Simulation summary

With r²SCAN+D4, we obtain for CdSb2O4 (No. 12) a lightest principal electron mass of 0.62 m_e, a largest principal value of the conduction-band effective mass tensor of 1.24 m_e, an electron density-of-states effective mass of 1.45 m_e, an energy of the next band above the CBM at the same k-point, relative to the CBM of 0.90 eV, a smallest splitting between the lowest and next conduction bands near the conduction band minimum of 0.26 eV and an abs(Ec↑ − Ec↓) of 0.00 eV. With r²SCAN, we obtain for CsYZnSe3 (Cmcm) a lightest principal electron mass of 0.29 m_e, a largest principal value of the conduction-band effective mass tensor of 3.09 m_e, an electron density-of-states effective mass of 1.24 m_e, an energy of the next band above the CBM at the same k-point, relative to the CBM of 0.45 eV, a smallest splitting between the lowest and next conduction bands near the conduction band minimum of 0.20 eV and an abs(Ec↑ − Ec↓) of 0.00 eV. With r²SCAN, we obtain for ScInF6 (No. 148) a lightest principal electron mass of 0.70 m_e, a largest principal value of the conduction-band effective mass tensor of 0.74 m_e, an electron density-of-states effective mass of 0.71 m_e, an energy of the next band above the CBM at the same k-point, relative to the CBM of 1.01 eV, a smallest splitting between the lowest and next conduction bands near the conduction band minimum of 0.90 eV and an abs(Ec↑ − Ec↓) of 0.00 eV.